r2SCAN with semicore states run on amorphous InGaZnO4 of low density (5.53 g/cm³), In atom (bonded to 5 O at 2.04 to 2.30 Å), defect-free, quenched sample 1 (remark: such values missed their lab check, which had only other elements; a learned potential made the glass) finished: ¹¹⁵In nuclear quadrupole coupling constant (C_Q) = -305 MHz